formula  space group  theory  remark  top optical phonon [cm⁻¹]
tetragonal LiYSe2  I41/amd, No. 141  MACE-MPA-0+D3(BJ) (machine-learned potential)  without LO-TO splitting  204